{"formula": "low-cristobalite SiO2(101) (single-silanol coverage: 4.9 nm⁻²)", "case": "band of the O-H stretch of weakly hydrogen-bonded OH bonded to Si (one mode per cell) at the reacting site after the step O-H* + SiMe2(NMe2)2 → O-SiMe2(NMe2)* + HNMe2, 1.6 nm² supercell", "xc": "PBEsol", "remark": "such values missed their lab check in r2SCAN+rVV10; the product may have lower forms", "harmonic frequency ω [cm^-1]": 3534}
{"formula": "diamond cubic Si", "case": "boron–tin defect pair (BSi–SnSi), charge -1, C3v symmetry, local vibrational mode: the 2nd highest of 2", "xc": "PBEsol at r2SCAN's lattice", "harmonic vibrational frequency (64-site supercell, single k-point) [cm^-1]": 537}